PBEsol predicts that Ni4Pt7 in P-1 ((010) in-plane biaxial strain of -2%) has a cell volume per atom of 13.3 Å3/atom.
HSE06 gives MnHf4 in I4/m a ΔHf of 0.24 eV per atom.
PBEsol predicts that VTaGe in I4/mmm has a mean density of states in a window of roughly ±0.2 eV centred on EF of 0.596 states/eV per atom.
LDA predicts that HfNa2BaSe4 in I-42m (remark: doubtful: it includes the strain energy of another functional's geometry) has a ΔHf of -1.48 eV per atom.
GAM gives SrCaCoMoO6 in I-4 a mean density of states in a window of roughly ±0.4 eV centred on EF of 0.316 states/eV per atom, a spin polarization near the Fermi level of -99.41 % and a maximum atom-resolved spin moment of 2.637 μB.
HSE06 predicts that Tl2BaCd2Se4 in C2/m has a theoretical Eg of 2.01 eV.
PBEsol predicts that PdV2Si2 in P4/mbm has a cell volume per atom of 13.3 Å3/atom.
MS-PBEl predicts that Al6Eu2LaGe6 in P-31m (remark: doubtful: it includes the strain energy of another functional's geometry) has a ΔHf of -0.47 eV per atom.
HSE06 gives Sc2Ba2O5 in Pbam (6 GPa) a theoretical direct gap Eg,dir of 4.454 eV and a median optical excitation energy of 10.46 eV.
PBEsol gives Li2Ba2AsBi in P-6m2 a me* of 0.34 m₀.
optB86b-vdW gives ordered Zr0.2Ti0.8Se2 in P-3m1 a mean density of states in a window of roughly ±0.4 eV centred on EF of 0.380 states/eV per atom.
r2SCAN predicts that SrBa2Cl6 in P-62m has a theoretical direct gap Eg,dir of 4.925 eV.
HISS predicts that Ru4Rh2NiAl7 in C2/m (at 12 GPa) has a theoretical Eg of 0.00 eV.
r2SCAN gives Sr2GeO4 in P2_1/c a me* of 0.40 m₀.
r2SCAN gives ZrSrSO6 in P312 a cell volume per atom of 13.1 Å3/atom.
revTPSS gives Ti2LaNaO6 in P4/mmm a theoretical Eg of 2.08 eV.